Task: estimate the r2SCAN result for hexagonal AsSb3Zr5 [P6_3/mcm, hexagonal].
Answer: electronic density of states near the Fermi level (within about 0.4 eV) 0.497 states/eV per atom

Q: What does RPBE give for a neutral platinum antisite on the aluminum site (11-fold site) in trigonal Al3Pt2 [P-3m1, trigonal] (under -0.8% of biaxial strain in the (0001) plane, 45-atom cell)?
A: The electronic density of states near the Fermi level (within about 0.4 eV) is 0.221 states/eV per atom.

Task: estimate the PBE result for neutral interstitial hydrogen in cubic NbO [Pm-3m, cubic] (24-atom cell).
Answer: electronic density of states near the Fermi level (within about 0.4 eV) 0.365 states/eV per atom

Q: What does PBEsol give for a neutral nickel antisite on the copper site in rhombohedral AgCuNi4Sn2 [R-3m, rhombohedral] (32-atom cell)?
A: The electronic density of states near the Fermi level (within about 0.4 eV) is 0.559 states/eV per atom.

Q: What does PBEsol give for orthorhombic Au3Cu3Sn2 [Amm2, orthorhombic]?
A: The electronic density of states near the Fermi level (within about 0.4 eV) is 0.282 states/eV per atom.

Q: What does LDA give for the neutral tantalum vacancy (site 3 of 3) in triclinic MoSe8Ta3 [P1, triclinic] (24-atom cell)?
A: The electronic density of states near the Fermi level (within about 0.4 eV) is 0.496 states/eV per atom.

Q: What does PBEsol give for tetragonal BaSc4Si3 [P4/mmm, tetragonal]?
A: The electronic density of states near the Fermi level (within about 0.4 eV) is 0.773 states/eV per atom.

Q: What does AM05 give for monoclinic Al6NiRh2Ru3 [C2/m, monoclinic]?
A: The electronic density of states near the Fermi level (within about 0.4 eV) is 0.261 states/eV per atom.

Q: What does PBEsol give for a manganese atom occupying a titanium lattice site (15-fold site) in hexagonal Ge3Ti5 [P6_3/mcm, hexagonal] (1 in 20)?
A: The electronic density of states near the Fermi level (within about 0.4 eV) is 0.741 states/eV per atom, the spin polarization near the Fermi level is 3.05 %, the total magnetization of the cell is 3.422 Bohr magnetons and the max. atomic spin moment ms is 2.985 Bohr magnetons.

Q: What does PBE give for Mg3AsBi [Pm]?
A: The electronic density of states near the Fermi level (within about 0.4 eV) is 0.084 states/eV per atom.

Q: What does PBEsol give for monoclinic C5Mo6 [C2/m, monoclinic]?
A: The electronic density of states near the Fermi level (within about 0.4 eV) is 0.575 states/eV per atom.

Task: estimate the r2SCAN result for monoclinic Ge2Pd3PtSi2 [Cm, monoclinic].
Answer: electronic density of states near the Fermi level (within about 0.4 eV) 0.244 states/eV per atom

Q: What does r2SCAN give for a tellurium atom occupying an antimony lattice site (site 6 of 7) in rhombohedral Ga2In5Sb7 [R3m, rhombohedral] (14.3% Te) (remark: doubtful)?
A: The electronic density of states near the Fermi level (within about 0.4 eV) is 0.200 states/eV per atom.

Task: estimate the PBE result for a neutral gallium self-interstitial in hexagonal Bi3GaSc2 [P-6m2, hexagonal] (24-atom cell).
Answer: electronic density of states near the Fermi level (within about 0.4 eV) 0.572 states/eV per atom

Q: What does rev-vdW-DF2 give for trigonal Hf2SSe2Te [P3m1, trigonal] (remark: doubtful)?
A: The electronic density of states near the Fermi level (within about 0.4 eV) is 0.158 states/eV per atom.

Task: estimate the PBE+D3(BJ) result for Cl substituting for Se (site 1 of 3) in Hf2Se3Te [P3m1] (1 in 12).
Answer: electronic density of states near the Fermi level (within about 0.4 eV) 0.476 states/eV per atom